Simulation summary

gaseous Cr(CO)5(NH3), name: amminepentacarbonylchromium
functional: ωB97M-V//ωB97X-D3(BJ)
remark: not checked against measurements; the double hybrid and the other functionals disagree
vertical ionization potential: 7.26 eV

reaction SiH2I2* → SiH2I* + I* on Si-terminated MnP-type RhSi(011) (axes b < a < c) precovered with 4.4 PF3 per nm², slab cell with a surface area of 1.58 nm²
functional: optB88-vdW//rev-vdW-DF2
remark: the same calculation in rev-vdW-DF2 missed its lab check on clean surfaces' barriers; it binds differently on the clean surface
ΔΔE_TS (covered − clean, each vs. gas phase): 1.07 eV

amorphous In-Ga-Zn-O (In:Ga:Zn = 2:1:1), O atom (bonded to 3 In; to 4 In without the defect; 3.04 Å from the defect) at an O vacancy with one H 3.4 Å away (charge -1; as H on metal; the missing O was bonded to 3 In and 1 Zn; the metals nearest to the vacant site are Ga at 1.6 Å, In at 1.7 Å, In at 2.4 Å, Zn at 3.0 Å and In at 3.6 Å)
functional: LAK on r²SCAN geometries
remark: such values missed their lab check; a learned potential made the glass; metals trap two of the electrons, and in HSE06 such forms are almost never as stable as charge +1
¹⁷O quadrupole coupling constant (C_Q): -5.01 MHz

In-Ga-O in the amorphous phase (In:Ga at. ratio 3:1), O atom (bonded to 3 In and 1 Ga; 3.10 Å from the defect) at interstitial H (charge -1; as a hydroxyl; nearest metals Ga at 2.3 Å, In at 2.7 Å, In at 2.8 Å, In at 2.9 Å and In at 3.1 Å)
functional: HSE06 on r²SCAN geometries
remark: such values missed their lab check; a learned potential made the glass; metals trap two of the electrons, and in HSE06 such forms are almost never as stable as charge +1; includes a lasting rearrangement of the glass; the sign means little, as η is near 1
¹⁷O quadrupole coupling constant (C_Q): 2.73 MHz

CHCOH(ads) on RuAl(110) with Al/Ru termination
functional: RPBE//rev-vdW-DF2
remark: the same calculation in rev-vdW-DF2 missed its lab check
ΔE_ads (negative for stable adsorption): -2.57 eV
E_form (ref. CH₄(g), H₂O(g), H₂(g)): 3.07 eV

amorphous In-Ga-Zn-O (In:Ga:Zn = 2:3:1), Ga atom (bonded to 4 O at 1.83 to 1.88 Å) (the lower in coupling of 2 such), no defects, quench #8
functional: r²SCAN with semicore states
remark: such values missed their lab check; a learned potential made the glass
NQCC C_Q for Ga-71: -8.4 MHz

non-crystalline Ga₂O₃, O atom (bonded to 3 Ga at 1.89 to 1.97 Å), no defects, quench #7
functional: LAK on r²SCAN geometries
remark: such values missed their lab check; a learned potential made the glass
¹⁷O quadrupole coupling constant (C_Q): -5.69 MHz

m-HfO₂, fluorine–silicon defect pair (F(O)–Si(Hf)), charge 0, spin 1/2, on the O site with 3 Hf at a mean 2.08 Å, about C1 symmetry, nucleus: Hf with 7 O at 2.03 to 2.24 Å, 3.48 Å from the atom with the most spin
functional: PBEsol on HSE06 geometries
remark: the isotropic part lacks core polarization
Hf-177 isotropic HFCC: 10.7 MHz
¹⁷⁷Hf anisotropic hyperfine parameter b (A∥ = a + 2b): 0.87 MHz

excess Rh atom in non-crystalline TiSi₂O₆, q = 0, cell-to-cell mean
functional: DFT (r2SCAN)
remark: a learned potential made the glass
atoms-in-molecules charge of Rh in the pre-migration state: 0.34 e
net magnetic moment (spin) before the hop: 1 μB
NN distance of Rh (initial state, IS, of the migration path): 2.06 Å
lattice strain energy of the amorphous network before the migration jump: 0.80 eV

monoclinic Ni₃Sn₄ in #12, Ni3Sn4-type structure, axes b < c < a, β = 105°, in shear on (010) along [001], other stresses relaxed
functional: DFT (r2SCAN)
remark: not checked against measurements
γ_eng at τ_peak: 21 %

interstitial hydrogen in amorphous indium titanium oxide (In:Ti = 5:1), sample mean, EF at the conduction-band edge, referenced to ½H₂
functional: HSE06 (relaxed in HSE06)
remark: a learned potential made the glass; not checked against measurements; single trapped electrons weren't searched, and may be lower in hybrids
formation energy at the most stable site in charge state +1: -1.09 eV
formation energy at the most stable site in charge state -1 (hydride only at charge -1): 0.62 eV

single O₂ molecule in an interstitial position in amorphous 2:1 Ga-Zn oxide, void-adjacent site whose q = 0 configuration is triplet O₂ with neither O metal-bound
functional: HISS
remark: a learned potential made the glass; not checked against measurements, and a related check on crystals missed; one site in one model
effective electron correlation energy (U): -1.02 eV